| Crystal | Symmetry | Case | Method | Remark | Result | experiment |
|---|---|---|---|---|---|---|
| ordered In0.5Al0.5P | P-4m2 | (100) biaxial strain, ε∥ = +2.4%, ε⊥ = 0 | PBEsol | - | harmonic average of the effective mass of holes over crystal directions 0.224 mₑ; strain-induced change in total energy 14.10 meV per atom; average in-plane stress (tensile positive) 3.944 GPa | - |
| wurtzite magnesium selenide | - | biaxially strained by +2% in the (0001) plane | PBEsol | - | harmonic average of the effective mass of holes over crystal directions 0.453 mₑ; strain-induced change in total energy 4.479 meV per atom; average in-plane stress (tensile positive) 1.362 GPa | - |
| magnesium cadmium zinc sulfide (MgCdZnS3) | P3m1 | - | PBEsol | - | harmonic average of the effective mass of holes over crystal directions 0.441 mₑ; isotropic shear modulus μ (Hill approximation) 20.86 GPa; modulus of elasticity (Hill average) 56.50 GPa; C11 97.05 GPa; C12 48.01 GPa | - |
| rutile HfO2 | P42/mnm | - | PW91 | - | harmonic average of the effective mass of holes over crystal directions 1.905 mₑ | - |
| BaCu2Se2 | I4/mmm | -1% biaxial strain in the (001) plane | r2SCAN+SOC | - | harmonic average of the effective mass of holes over crystal directions 0.337 mₑ | - |
| AgAlTe2 (silver aluminum ditelluride) | I-42d | - | r2SCAN+rVV10 | - | harmonic average of the effective mass of holes over crystal directions 0.301 mₑ | - |
| 3C-SiC | F-43m | - | PBE | - | harmonic average of the effective mass of holes over crystal directions 0.486 mₑ | hole mass 0.45 m_e (3C) |
| rock-salt calcium monotelluride | Fm-3m | at 0.5 gigapascals | LDA | - | harmonic average of the effective mass of holes over crystal directions 0.282 mₑ | - |
| LiN3 (lithium azide) | R-3m | - | PBEsol | doubtful | harmonic average of the effective mass of holes over crystal directions 2.012 mₑ | - |
| delafossite silver indium oxide | - | (0001) biaxial strain, ε∥ = +1%, ε⊥ = 0 | SCAN | doubtful | harmonic average of the effective mass of holes over crystal directions 1.214 mₑ | - |
| HfSiC2 | P3m1 | biaxially strained by -0.8% in the (0001) plane | PBEsol | doubtful | harmonic average of the effective mass of holes over crystal directions 0.670 mₑ | - |
| barium magnesium sulfide (Ba3MgS4) | Pm-3m | - | PBE | - | harmonic average of the effective mass of holes over crystal directions 0.485 mₑ; isotropic shear modulus μ (Hill approximation) 25.61 GPa; modulus of elasticity (Hill average) 64.47 GPa; highest Γ-point phonon frequency of the simulation cell 208.9 cm^-1; Poisson's ratio νH in the Hill approximation 0.259; polycrystalline longitudinal elastic wave velocity vl 4.529 km s⁻¹ | - |
| B1 barium monotelluride | - | biaxially strained by +2% in the (001) plane | revPBE | - | harmonic average of the effective mass of holes over crystal directions 0.297 mₑ | - |
| BaCuSF (barium copper sulfide fluoride) | P4/nmm | - | PBEsol | - | harmonic average of the effective mass of holes over crystal directions 0.874 mₑ; isotropic shear modulus μ (Hill approximation) 32.49 GPa; modulus of elasticity (Hill average) 84.45 GPa; C11 121.6 GPa; C12 36.29 GPa | - |
| MgCN2 (magnesium carbodiimide) | R-3m | - | BLYP | - | harmonic average of the effective mass of holes over crystal directions 1.268 mₑ | - |
| defect chalcopyrite cadmium aluminum sulfide | I-4 | - | PBEsol | doubtful | harmonic average of the effective mass of holes over crystal directions 2.006 mₑ | - |
| lead molybdenum tungsten oxide (Pb2MoWO8) | I-4 | - | LDA | - | harmonic average of the effective mass of holes over crystal directions 1.271 mₑ; isotropic shear modulus μ (Hill approximation) 27.73 GPa; modulus of elasticity (Hill average) 75.00 GPa; highest Γ-point phonon frequency of the simulation cell 900.5 cm^-1; energy of mixing ΔE_mix (reference states: PbWO4 and PbMoO4, both in space group I41/a) 0.231 meV per atom; Poisson's ratio νH in the Hill approximation 0.352 | - |
| cassiterite (tin(IV) oxide) | - | at 1.5 gigapascals | PBE+SOC | - | harmonic average of the effective mass of holes over crystal directions 1.419 mₑ | - |
| Ba2ClF3 | Pn-3m | - | PBEsol | doubtful | harmonic average of the effective mass of holes over crystal directions 2.309 mₑ | - |
| LiInO2 | I41/amd | - | PBE | - | harmonic average of the effective mass of holes over crystal directions 1.055 mₑ | - |
| MgZnO2 | P-4m2 | -1% biaxial strain in the (100) plane | PBEsol | - | harmonic average of the effective mass of holes over crystal directions 0.824 mₑ; isotropic shear modulus μ (Hill approximation) 40.81 GPa; modulus of elasticity (Hill average) 111.5 GPa; strain-induced change in total energy 1.939 meV per atom; average in-plane stress (tensile positive) -2.171 GPa | - |
| cubic gallium monophosphide | - | biaxially strained by +1.5% in the (001) plane | PBE | - | harmonic average of the effective mass of holes over crystal directions 0.202 mₑ | unstrained GaP (cubic, F-43m): hole mass 0.6 m_e |
| B4 zinc monoxide | - | - | PBEsol | - | harmonic average of the effective mass of holes over crystal directions 0.391 mₑ | hole mass 0.59 m_e (overall value) |
| zinc-blende cadmium(II) selenide | F-43m | -2.4% strain along [001], no Poisson relaxation | PW91 | - | harmonic average of the effective mass of holes over crystal directions 0.138 mₑ; strain-induced change in total energy 3.608 meV per atom; uniaxial stress (tension positive) -1.395 GPa | unstrained CdSe (P63mc): hole mass 0.6 m_e |
| GaAl2BN4 | I-42m | +1.6% biaxial strain in the (100) plane | rVV10 | - | harmonic average of the effective mass of holes over crystal directions 0.593 mₑ | - |
| sphalerite (zinc monosulfide) | - | biaxially strained by +1.6% in the (001) plane | r2SCAN+D3(BJ) | - | harmonic average of the effective mass of holes over crystal directions 0.397 mₑ; strain-induced change in total energy 2.669 meV per atom; average in-plane stress (tensile positive) 1.439 GPa | unstrained ZnS (zincblende, F-43m): hole mass 0.59 m_e (300 K) |
| InBPSb | P3m1 | - | rSCAN | - | harmonic average of the effective mass of holes over crystal directions 0.187 mₑ | - |
| Nowotny–Juza LiMgAs | - | - | r2SCAN+rVV10 | - | harmonic average of the effective mass of holes over crystal directions 0.328 mₑ | - |
| ordered Ga0.5Al0.5P | P-4m2 | - | PBEsol | - | harmonic average of the effective mass of holes over crystal directions 0.269 mₑ; isotropic shear modulus μ (Hill approximation) 49.18 GPa; modulus of elasticity (Hill average) 124.0 GPa; C11 161.7 GPa; C12 34.19 GPa | - |
| CaMgGe2O6 | R-3 | - | PBEsol | doubtful | harmonic average of the effective mass of holes over crystal directions 7.359 mₑ | - |
| In2GaN3 | Immm | on the lattice of Sc2GaN3 | vdW-DF-cx | doubtful | harmonic average of the effective mass of holes over crystal directions 0.422 mₑ | - |
| SnSiO4 | I-4 | - | PBEsol | doubtful | harmonic average of the effective mass of holes over crystal directions 4.470 mₑ | - |